At the MS2 level, monoclinic Cd4SnGe3As8 (C2) shows a theoretical E_g of 0.0 eV.